TaAsP [P2/m], (001)-oriented surface, 20.0 Å slab by PBE → work function φ 3.81 eV
cobalt platinum silicide (CoPtSi4) [P4/mmm], (101)-oriented surface, 9.6 Å slab by PBEsol → work function φ 4.97 eV
BaSi2 [P6/mmm], (11-20) surface, 16.4 Å film by PBE → work function φ 3.03 eV
WMoGeSi3 [Amm2], (010)-oriented surface, 9.1 Å slab by vdW-DF-cx → work function φ 4.46 eV